DFT results

CaHgAsCl (space group R-3m) by LDA → G_Hill 19.80 GPa, Young's modulus (Voigt–Reuss–Hill average) 53.63 GPa, C11 100.6 GPa, C12 55.81 GPa, C13 43.11 GPa, C33 77.09 GPa
TaNiGa (space group P-6m2) by PBEsol → atomic volume 13.9 A^3/atom
Au4Si (space group I-42m), -4.5% uniaxial strain along [110], other dimensions held by PET-OMat-S (machine-learned potential) → energy relative to the unstrained structure 14.99 meV per atom, axial stress under uniaxial loading (tensile positive) -6.257 GPa
MgZn4Se2Te3 (space group I-4m2) by r²SCAN → atomic volume 26.9 A^3/atom